Computed values

gas-phase ion-pair formation e⁻ + Me2CO → CH3C(O)CH2⁺ (rearranged) + H⁻ + e⁻, parent molecule: acetone by ωB97M-V//ωB97X-D3(BJ) (remark: not checked against measurements) -> thermochemical reaction threshold ΔE(0 K) 10.05 eV
appearance of O⁺ from gaseous RhOBr2 under electron impact (co-products: RhBr2 + 2 e⁻) by B2GP-PLYP-D3(BJ)//ωB97X-D3(BJ) (remark: not checked against measurements) -> thermochemical reaction threshold ΔE(0 K) 17.86 eV
the gas-phase dissociative electron attachment e⁻ + Al(vinyl)Cl2 → Al(vinyl)Cl + Cl⁻ by PBE0-D3(BJ)//ωB97X-D3(BJ) (remark: not checked against measurements) -> thermochemical reaction threshold ΔE(0 K) 1.47 eV
appearance of Cl⁺ from gaseous Sn(SiCl3)Cl3 under electron impact (co-products: Sn(SiCl3)Cl2 + 2 e⁻) by ωB97M-V//ωB97X-D3(BJ) (remark: not checked against measurements) -> thermochemical reaction threshold ΔE(0 K) 16.63 eV
the gas-phase dissociative ionization e⁻ + nBuSH → nBu⁺ (rearranged) + SH + 2 e⁻, parent molecule: 1-butanethiol by PBE0-D3(BJ)//ωB97X-D3(BJ) (remark: not checked against measurements) -> thermochemical reaction threshold ΔE(0 K) 10.12 eV
gas-phase ion-pair formation e⁻ + InMe2(NSi2H6) → InMe(NSi2H6)⁺ + CH3⁻ + e⁻ by r2SCAN-D4//ωB97X-D3(BJ) (remark: not checked against measurements) -> thermochemical reaction threshold ΔE(0 K) 8.96 eV
gas-phase dissociative ionization e⁻ + MoO2(OMe)2 → MoO2(OMe) + OCH3⁺ (rearranged) + 2 e⁻ by CCSD(T)//ωB97X-D3(BJ) (remark: not checked against measurements; some of this molecule's thresholds have a large triples correction) -> thermochemical reaction threshold ΔE(0 K) 11.35 eV
the gas-phase ion-pair formation e⁻ + BCl2(OH2) → BCl2⁻ + H2O⁺ + e⁻ by CCSD(T)//ωB97X-D3(BJ) (remark: not checked against measurements) -> thermochemical reaction threshold ΔE(0 K) 11.40 eV
gas-phase electron-impact dissociative ionization e + SiF2(SH) → SiF2⁺ + SH + 2e by r2SCAN-D4//ωB97X-D3(BJ) (remark: not checked against measurements) -> thermochemical reaction threshold ΔE(0 K) 12.52 eV
gas-phase dissociative electron attachment e⁻ + HfEtCl2 → HfCl2 + C2H5⁻ by ωB97M-V//ωB97X-D3(BJ) (remark: not checked against measurements) -> thermochemical reaction threshold ΔE(0 K) 3.03 eV
gas-phase dissociative electron attachment e⁻ + BMe2Et → BMeEt⁻ + CH3 by PBE0-D3(BJ)//ωB97X-D3(BJ) (remark: not checked against measurements) -> thermochemical reaction threshold ΔE(0 K) 4.28 eV
gas-phase dissociative electron attachment e⁻ + La(iPrCp) → La⁻ + iPrCp by PBE0-D3(BJ)//ωB97X-D3(BJ) (remark: not checked against measurements; a ground state's spin is unsure; an atom's spin-orbit lowering may be too small) -> thermochemical reaction threshold ΔE(0 K) 3.62 eV
the gas-phase dissociative ionization e⁻ + Sn(acac)2 → Sn(acac) + acac⁺ (rearranged) + 2 e⁻, acac: acetylacetonato by B2GP-PLYP-D3(BJ)//ωB97X-D3(BJ) (remark: not checked against measurements) -> thermochemical reaction threshold ΔE(0 K) 12.05 eV
gas-phase ion-pair dissociation e⁻ + Ir(O)H → IrH⁺ + O⁻ + e⁻ by CCSD(T)//ωB97X-D3(BJ) (remark: not checked against measurements; some of this molecule's thresholds have a large triples correction) -> thermochemical reaction threshold ΔE(0 K) 12.05 eV
the gas-phase dissociative ionization e⁻ + CFCl2Br → CFCl2 + Br⁺ + 2 e⁻ by B2GP-PLYP-D3(BJ)//ωB97X-D3(BJ) (remark: this method's mean absolute error is over its lab check's limit) -> thermochemical reaction threshold ΔE(0 K) 14.11 eV
the gas-phase dissociative electron attachment e⁻ + PMe2(OSiMe3) → PMe2 + OSiMe3⁻ by PBE0-D3(BJ)//ωB97X-D3(BJ) (remark: not checked against measurements) -> thermochemical reaction threshold ΔE(0 K) 1.37 eV
gas-phase electron-impact dissociative ionization Sc(NCO)3 + e⁻ → NCO⁺ + Sc(NCO)2 + 2e⁻ by ωB97M-V//ωB97X-D3(BJ) (remark: not checked against measurements) -> thermochemical reaction threshold ΔE(0 K) 16.85 eV
gas-phase dissociative ionization e⁻ + SiEtF3 → SiF3⁺ + C2H5 + 2 e⁻ by ωB97M-V//ωB97X-D3(BJ) (remark: not checked against measurements) -> thermochemical reaction threshold ΔE(0 K) 13.24 eV
process e⁻ + AlCl(NH2)2 → AlCl(NH2) + NH2⁻ (dissociative attachment, gas phase) by PBE0-D3(BJ)//ωB97X-D3(BJ) (remark: not checked against measurements) -> thermochemical reaction threshold ΔE(0 K) 3.83 eV
gas-phase dissociative electron attachment e⁻ + ZrCl2(NEt2) → ZrCl(NEt2)⁻ + Cl by B2GP-PLYP-D3(BJ)//ωB97X-D3(BJ) (remark: not checked against measurements) -> thermochemical reaction threshold ΔE(0 K) 4.68 eV
dissociative ionization channel e⁻ + Fe(O2CH) → O2CH⁺ + Fe + 2e⁻ (gas phase, rearranged cation) by B2GP-PLYP-D3(BJ)//ωB97X-D3(BJ) (remark: not checked against measurements; a ground state's spin is unsure) -> thermochemical reaction threshold ΔE(0 K) 11.18 eV
gas-phase dissociative ionization e⁻ + SiCl(OMe)2 → SiCl(OMe) + OCH3⁺ (rearranged) + 2 e⁻ by B2GP-PLYP-D3(BJ)//ωB97X-D3(BJ) (remark: not checked against measurements) -> thermochemical reaction threshold ΔE(0 K) 10.08 eV
gas-phase dissociative ionization e⁻ + Mg(tBu)Cl → MgCl + tBu⁺ + 2 e⁻ by CCSD(T)//ωB97X-D3(BJ) (remark: not checked against measurements) -> thermochemical reaction threshold ΔE(0 K) 8.95 eV
capture of a free electron by vapor-phase Pt(CO)2(PF3) with dissociation to Pt(CO)(PF3)⁻ + CO by r2SCAN-D4//ωB97X-D3(BJ) (remark: not checked against measurements) -> thermochemical reaction threshold ΔE(0 K) 0.24 eV